DFT results

Compound; Space group; Functional; Result
Au3Ta2; I4/mmm; AM05; density of states within about 0.2 eV of the Fermi energy 0.590 states/eV per atom
MoTiP2; P63/mmc; LDA (VWN); density of states within about 0.2 eV of the Fermi energy 0.519 states/eV per atom
TiTaSi; P4/nmm; mBEEF; density of states within about 0.2 eV of the Fermi energy 0.494 states/eV per atom
MgTiZnGa; Pmmm; DFT-LDA; "density of states within about 0.2 eV of the Fermi energy 0.440 states/eV per atom; average electron speed at the Fermi level 4.417 10⁵ m/s"